When Pca2₁ HfO2 with Mg on 6.25% and W on 6.25% of the cation sites (zero pressure, single Hf28Mg2W2O64 SQS realization, uniform (no nucleation or domain walls) switching through the tetragonal phase) is calculated with LDA (remark: the same calculation in r2SCAN+rVV10 missed its lab check; the tetragonal structure is distorted; real films switch at far lower fields), the intrinsic coercive field from the path's steepest slope (forward) is 17.0 MV/cm and the intrinsic coercive field from the path's steepest slope (backward) is 14.1 MV/cm.

When polar o-ZrO2 with 3.12% of the cations replaced by Zn and 1.56% of the O sites left vacant as compensation ((111) film with εxx = εyy = -2% in the film plane, one Zr31ZnO63 SQS supercell, homogeneous reversal, former spacer layers carrying the polarization afterwards and former polar layers acting as spacers) is calculated with r2SCAN+rVV10 (remark: this method missed its lab check; real films switch at far lower fields), the intrinsic coercive field from the path's steepest slope (forward) is 7.8 MV/cm and the intrinsic coercive field from the path's steepest slope (backward) is 5.0 MV/cm.

When polar orthorhombic (Pca21) Hf0.5Zr0.5O2 with Ti on 12.5% of the cation sites ((111) film at 0% biaxial strain, one quasi-random Hf14Zr14Ti4O64 cell, uniform polarization reversal through the tetragonal structure) is calculated with r2SCAN+rVV10 (remark: this method missed its lab check; the tetragonal structure is distorted; real films switch at far lower fields), the intrinsic coercive field from the path's steepest slope (forward) is 9.3 MV/cm and the intrinsic coercive field from the path's steepest slope (backward) is 12.8 MV/cm.

When Pca2₁ ZrO2 with Sr on 3.12% and Ta on 6.25% of the cation sites (at zero stress, one Zr29Ta2SrO64 SQS realization, spatially uniform switching, roles of polar and spacer layers exchanged) is calculated with PBEsol (remark: the same calculation in r2SCAN+rVV10 missed its lab check; real films switch at far lower fields), the intrinsic coercive field from the path's steepest slope (forward) is 10.2 MV/cm and the intrinsic coercive field from the path's steepest slope (backward) is 10.0 MV/cm.

We ran r2SCAN on polar orthorhombic (Pca21) ZrO2 with La on 6.25% of the cation sites and H on 3.12% of the anion sites (stress-free, one quasi-random Zr30La2O62H2 cell, uniform polarization reversal with oxygen crossing the cation planes, through Pbcm) (remark: the same calculation in r2SCAN+rVV10 missed its lab check; real films switch at far lower fields) and found that its intrinsic coercive field from the path's steepest slope (forward) is 14.2 MV/cm and its intrinsic coercive field from the path's steepest slope (backward) is 14.2 MV/cm.

We ran LDA on ferroelectric Pca21-phase Hf0.5Zr0.5O2 with uncompensated V_O (3.12% of O sites) (0% biaxially strained (111) film, disorder represented by a single Hf16Zr16O62 SQS, concerted polarization flip along the tetragonal pathway) (remark: the same calculation in r2SCAN+rVV10 missed its lab check; real films switch at far lower fields) and found that its intrinsic coercive field from the path's steepest slope (forward) is 15.3 MV/cm and its intrinsic coercive field from the path's steepest slope (backward) is 15.4 MV/cm.

We ran PBEsol on polar Pca2₁ ZrO2 with cation-site La and anion-site Cl fractions of 3.12% and 1.56% respectively (stress-free, one Zr31LaO63Cl SQS, homogeneous ferroelectric reversal, oxygen shifting across the cation planes via the Pbcm phase) (remark: the same calculation in r2SCAN+rVV10 missed its lab check; real films switch at far lower fields) and found that its intrinsic coercive field from the path's steepest slope (forward) is 14.5 MV/cm and its intrinsic coercive field from the path's steepest slope (backward) is 13.5 MV/cm.

We ran PBEsol on polar orthorhombic (Pca21) Hf0.75Zr0.25O2 with Sc on 6.25% of the cation sites and compensating vacancies on 1.56% of the O sites (stress-free, one quasi-random Hf23Zr7Sc2O63 cell, uniform polarization reversal with oxygen crossing the cation planes, through Pbcm) (remark: the same calculation in r2SCAN+rVV10 missed its lab check; real films switch at far lower fields) and found that its intrinsic coercive field from the path's steepest slope (forward) is 17.9 MV/cm and its intrinsic coercive field from the path's steepest slope (backward) is 17.7 MV/cm.